DFT results

r²SCAN run on tetragonal Ni2CrCa5O8 (P4/mmm, #123) finished: calculated density = 4.247 g/cm³, ⟨dNN⟩ = 2.194 Å, lattice parameter along the a axis = 4.553 Å, c-axis lattice parameter = 9.387 Å, average of the 6 shortest interatomic distances from the Ca site = 2.325 Å
r²SCAN run on orthorhombic Lu4Cu4Se7S (Imm2, #44) finished: calculated density = 6.295 g/cm³, ⟨dNN⟩ = 2.471 Å, lattice parameter along the a axis = 8.480 Å, lattice parameter b = 8.510 Å, c-axis lattice parameter = 11.25 Å, average of the 4 shortest interatomic distances from the Lu site = 2.652 Å
r²SCAN run on Sc4CAs2 (I4/mmm) finished: calculated density = 4.343 g/cm³, ⟨dNN⟩ = 2.361 Å, lattice parameter along the a axis = 4.326 Å, c-axis lattice parameter = 13.96 Å, average of the 9 shortest interatomic distances from the As site = 2.969 Å
PBEsol run on monoclinic Sn3GeS4 (P2/c, #13) finished: calculated density = 5.095 g/cm³, ⟨dNN⟩ = 2.700 Å, lattice parameter along the a axis = 6.956 Å, lattice parameter b = 7.999 Å, c-axis lattice parameter = 6.910 Å, β angle of the conventional unit cell = 109.2 deg
r²SCAN run on tetragonal NiTa7 (I4/mmm, #139) finished: calculated density = 16.02 g/cm³, ⟨dNN⟩ = 2.794 Å, lattice parameter along the a axis = 4.559 Å, c-axis lattice parameter = 13.22 Å, average of the 8 shortest interatomic distances from the Ta site = 2.820 Å
r²SCAN run on tetragonal ZnTa (P4/nmm, #129) finished: calculated density = 12.33 g/cm³, ⟨dNN⟩ = 2.755 Å, lattice parameter along the a axis = 3.410 Å, c-axis lattice parameter = 5.705 Å, average of the 14 shortest interatomic distances from the Zn site = 2.986 Å
PBEsol run on ZnTe (F-43m) finished: calculated density = 5.767 g/cm³, ⟨dNN⟩ = 2.623 Å, lattice parameter along the a axis = 6.057 Å, average of the 4 shortest interatomic distances from the Zn site = 2.623 Å; vs observed: density 5.54 g/cm³ (286 K), a = 6.104 Å (sphalerite)
r²SCAN run on monoclinic CsHSb2MoO9 (P21/c, #14) finished: calculated density = 4.502 g/cm³, ⟨dNN⟩ = 1.814 Å, lattice parameter along the a axis = 6.343 Å, lattice parameter b = 15.41 Å, c-axis lattice parameter = 9.335 Å, β angle of the conventional unit cell = 93.10 deg